Calculated properties

[r²SCAN] HfTe4 (P4/mcc), (2 1 0) face: E_surf = 0.24 J m-2
[r²SCAN] ZrTi12Sn3O32 (C2), (0 2 1) face: E_surf = 1.30 J m-2
[r²SCAN] SrGeTeO6 (P312), (0001) surface: E_surf = 1.05 J m-2
[r²SCAN] Be2GeSiN4 (Pc), (010) surface: E_surf = 2.28 J m-2
[r2SCAN+rVV10] defect chalcopyrite ZnGa2Te4 (I-4), (110) surface (remark: may be polar): E_surf = 0.56 J m-2
[r²SCAN] Fe2Co5Sn (Pbam), (110) surface (remark: perhaps lowered by a distortion): E_surf = 1.80 J m-2
[r2SCAN+rVV10] La2AlGe2 (Immm), (1 1 0) face: E_surf = 1.02 J m-2
[r²SCAN] LaNb3O9 (P21/m), (1 0 -2) face: E_surf = 0.58 J m-2
[r²SCAN] SrNi4Sn2 (I4/mcm), (3 1 0) face, spin-restricted: E_surf = 1.10 J m-2
[r²SCAN] L12 ZrAl3 (Pm-3m), (111) surface: E_surf = 1.09 J m-2
[r²SCAN] TiNb2C2 (R-3m), (0001) surface: E_surf = 2.68 J m-2
[r²SCAN] bismuth oxytelluride (Bi2O2Te) (I4/mmm), (1 0 3) face: E_surf = 0.42 J m-2
[r²SCAN] Nb2W3Mo4 (P-3m1), (01-12) face: E_surf = 3.59 J m-2
[r2SCAN+rVV10] MoIn3Al8Sb12 (P1), (1 -3 2) face: E_surf = 0.68 J m-2
[r²SCAN] Fe3InSn2 (P6/mmm), (0001) face: E_surf = 1.17 J m-2
[RPBE] ScMn6Ge6 (P6/mmm), (10-11) face: E_surf = 1.37 J m-2
[r²SCAN] CaMn4Al8 (I4/mmm), (1 1 0) face: E_surf = 1.49 J m-2
[r2SCAN+rVV10] Y4GaN3 (P63/mmc), (20-23) face: E_surf = 1.69 J m-2
[LDA] AlSbO3 (R3m), (01-15) face: E_surf = 1.13 J m-2
[r²SCAN] ScCoC2 (P4/nmm), (1 1 1) face, spin-restricted: E_surf = 1.67 J m-2
[r2SCAN+rVV10] Na2SrI4 (Cmmm), (1 1 0) face (remark: may be polar): E_surf = 0.53 J m-2
[r2SCAN+rVV10] Pb2GeTeSe2 (P3m1), (10-13) face: E_surf = 0.39 J m-2
[r2SCAN+rVV10] SrGd2O4 (Pnma), (302) surface: E_surf = 1.31 J m-2
[r²SCAN] Bi3AuO6 (P2/m), (1 0 1) face: E_surf = 0.49 J m-2